compound & symmetry & system & expt. & functional & remark & result \\
\hline
Al$_3$PAs$_2$ & I-4m2 & +2.25% [100] uniaxial strain, lateral dimensions fixed & - & DFT (LDA) & - & average nearest-neighbor distance 2.419 angstrom; minimum distance from Al to its nearest neighbors 2.388 angstrom; largest Al–ligand distance in the first coordination shell 2.459 angstrom \\
Bi2Te3 & C2/c & - & Bi2Te3 (tetradymite, R-3m): density = 7.73 g/cm³ & DFT (PBEsol) & - & density 8.044 g cm⁻³; average nearest-neighbor distance 2.990 angstrom; lattice parameter along the a axis 11.38 angstrom; unit-cell parameter b 7.886 angstrom; c 7.756 angstrom; β (conventional cell) 108.2 ° \\
In2AuSn & P-3m1 & - & - & DFT (PBE) & - & density 8.487 g cm⁻³; average nearest-neighbor distance 2.936 angstrom; lattice parameter along the a axis 3.920 angstrom; c 8.017 angstrom; average of the 6 shortest interatomic distances from the Au site 2.840 angstrom \\
pyrite-type PtP2 & Pa-3 & - & - & MACE-MPA-0 (machine-learned potential) & - & polycrystalline longitudinal sound velocity 6.033 km s⁻¹; polycrystalline transverse sound velocity 3.462 km s⁻¹; Debye characteristic temperature from elastic data 454.9 K \\
stannite-type Cu$_2$ZnGeSe$_4$ & - & at a pressure of 4 GPa & Cu2ZnGeSe4 (phase not stated) at ambient pressure: band gap = 1.63 eV (direct) & DFT (LDA) & - & computed E$_{gap}$ 0.00 eV \\
Fe$_3$Ni$_2$ & P4/mmm & -0.75% (100) biaxial strain & - & EAM (force field) & - & strain energy 1.116 meV/atom; average in-plane normal stress (+ tensile, − compressive) -2.096 GPa \\
PtCo$_6$CuAl$_8$ & Pmmm & - & - & DFT (LDA) & - & near-Fermi-level density of states (DOS, window half-width ≈ 0.4 eV) 0.437 states/eV per atom \\
Se & P3$_1$21 & +1.5% (0001) biaxial strain & unstrained Se (hexagonal, P3121): band gap = 1.77 eV & DFT (PBEsol) & - & computed E$_{gap}$ 0.50 eV \\
Al$_2$GeSiO$_7$ & Cm & - & - & DFT (PBEsol) & - & minimum distance from Si to its nearest neighbors 1.594 angstrom; largest Si–ligand distance in the first coordination shell 1.694 angstrom \\
ZrTi$_3$Ge$_4$Si$_4$ & C2 & - & - & DFT (PBE) & - & near-Fermi-level density of states (DOS, window half-width ≈ 0.4 eV) 0.370 states/eV per atom \\
HfTi5N6 & C2/m & - & - & DFT (LDA) & - & lattice parameter along the a axis 9.918 angstrom; unit-cell parameter b 2.998 angstrom; c 8.467 angstrom; density 7.319 g cm⁻³; average nearest-neighbor distance 2.078 angstrom; β (conventional cell) 115.2 ° \\
WVTe$_4$ & - & two-dimensional crystal & - & DFT (r2SCAN) & - & average nearest-neighbor distance 2.716 angstrom; height difference Δz between the highest and lowest atoms 4.141 angstrom; lattice parameter along the a axis 3.337 angstrom; unit-cell parameter b 6.393 angstrom; average of the 8 shortest interatomic distances from the V site 2.767 angstrom \\
MgZnNBr & R3m & at a pressure of 1.5 GPa & - & DFT (LDA) & - & average electron effective mass 0.15 m₀ \\
CdBrI & - & two-dimensional crystal, under an in-plane biaxial strain of +0.8% & - & DFT (PBE) & - & strain energy 0.652 meV/atom; average in-plane stress (tensile positive) 0.263 N/m \\
LuAgSe$_2$ & P2$_1$2$_1$2$_1$ & ε_[100] = -1.2%, uniaxial & - & DFT (PBEsol) & - & strain energy 0.556 meV/atom; uniaxial tensile stress (negative in compression) -0.626 GPa \\
Pb$_2$BiPS$_6$ & C2/m & - & - & PET-MAD-S 1.6 (machine-learned potential) & - & mean atomic volume 23.4 Å³ per atom \\
antiperovskite Mn$_3$GaC & - & ferromagnetic (111) sheets with alternating magnetization & - & DFT (PBE) & doubtful: it includes the strain energy of another functional's geometry & energy referenced to the solution from a ferromagnetic initial guess -20.72 meV per Mn atom \\
ordered Ge$_{0.5}$Si$_{0.5}$C & P6$_3$mc & - & - & DFT (LDA) & doubtful: it includes the strain energy of another functional's geometry & energy relative to the P3m1 ordering with 25% unlike pairs -5.993 meV/atom \\
Cs4TiSnCl12 & P4/mmm & at 0.5 GPa & - & HSEsol & - & computed E$_{gap}$ 3.66 eV \\
Zr$_3$AlN & Cmcm & - & - & PET-OMat-S (machine-learned potential) & - & formation energy from the elements -1.02 eV per atom \\
WSSe & - & sheet & - & HSE03 & - & ionisation energy 5.64 eV \\
PbZnSe$_2$ & - & two-dimensional crystal & - & DFT (PBE) & doubtful & electron affinity 4.89 eV \\
In$_5$GaAs$_6$ & Cm & shear strain of +1.5% between the [001] and [010] directions & - & DFT (PBE) & - & strain energy 0.536 meV/atom; shear stress 0.418 GPa \\
ordered CaSe$_{0.5}$Te$_{0.5}$ & R-3m & -2% (10-10) biaxial strain & - & HSE06@PBE & - & computed E$_{gap}$ 2.38 eV \\